| crystal | space group | method | calculated band gap [eV] |
|---|---|---|---|
| orthorhombic Mg3Sn2O7 | Cmc21, no. 36 | hybrid DFT (HSE06) | 4.24 |
| monoclinic Cd24Be5SnSe30 | C2, no. 5 | HSEsol | 0.97 |
| Sr2Pb3O8 | C2/m | hybrid DFT (HSE06) | 2.53 |
| tetragonal CuInI4 | I-4, no. 82 | hybrid DFT (HSE06) | 2.42 |